First-principles data

r2SCAN on HSE06 geometries gives interstitial N in wurtzite AlN [P63mc] (charge +1, spin 1, about Cs symmetry, nucleus: Al with 4 N at 1.84 to 1.90 Å, 1.9 Å from the atom with the most spin) an e²qQ/h of ²⁷Al of 12.3 MHz and a Voronoi atomic spin population ρ of 0.027 electrons.
PBEsol on HSE06 geometries gives the aluminum vacancy in alpha-alumina (charge 0, spin 3/2, about C3 symmetry, nucleus: Al with 6 O at 1.84 to 1.99 Å, 1.87 Å from the atom with the most spin, mean of 3 alike) (remark: the ground state is unsure) an e²qQ/h of ²⁷Al of -1.94 MHz and a Voronoi atomic spin population ρ of -0.003 electrons.